compound & symmetry & theory & mean atomic volume [Å3/atom] \\
\hline
In$_{2}$PSb & #115 & GGA-PBE & 31 \\